| Formula | Symmetry | Functional | Remark | net magnetic moment μ [μB per atom] |
|---|---|---|---|---|
| TeF4 | I41/amd | r2SCAN+rVV10 | - | 0.00 |
| Mn2FeAl | P4mm | r²SCAN | - | 0.00 |
| γ-MgAgSb | - | r2SCAN+rVV10 | - | 0.00 |
| Al3 Si3 Ta1 V2 | No. 5 | PBE | - | 0.00 |
| Na14Bi5 | C2/m | r²SCAN | - | 0.00 |
| H1 Ti1 | No. 12 | r²SCAN | - | 0.00 |
| Ag1 Dy2 Rh1 | No. 123 | r²SCAN | 4f moments left out | 0.00 |
| Al1 O3 Rb3 | No. 12 | r²SCAN | - | 0.00 |
| Cl6 K1 Te1 Tl1 | No. 149 | r2SCAN+rVV10 | - | 0.00 |
| Ba1 Li1 O4 P1 | No. 159 | r²SCAN | - | 0.00 |
| S1 Tl1 | No. 33 | r²SCAN | - | 0.00 |
| NiSb2O4 | P42/mbc | r2SCAN+U | - | 0.00 |
| OsSi2AsP3 | Cmc21 | r²SCAN | - | 0.00 |
| KPrPdO3 | C2/m | r²SCAN | 4f moments left out | 0.00 |
| As1 P2 Y4 | No. 122 | r²SCAN | - | 0.00 |
| Ce1 O4 P1 | No. 63 | r2SCAN+U | the magnetic order is undecided | 0.00 |